Computed values

DD-PBE0 on HSE06 geometries predicts that a zinc-on-gallium antisite adjacent to a zinc-on-gallium antisite in InGaZnO4 (space group P2/m, monoclinic) (Ga and Zn ordered in rows, charge +1, spin 3/2, about Cs symmetry, nucleus: Zn with 4 O at 1.95 to 2.00 Å, part of the defect, 2.52 Å from the atom with the most spin) has a quadrupole coupling eQVzz/h of ⁶⁷Zn of 4.93 MHz and a net spin on the atom (in its Voronoi cell) of 0.010 electrons.

PBEsol on HSE06 geometries gives a carbon dopant on an oxygen site in zincite (ZnO) (charge 0, spin 1, about C1 symmetry, nucleus: Zn with 3 O at 1.96 to 2.01 Å and 1 C at 2.01 Å, 2.01 Å from the atom with the most spin) a quadrupole coupling eQVzz/h of ⁶⁷Zn of 4.73 MHz and a net spin on the atom (in its Voronoi cell) of 0.102 electrons.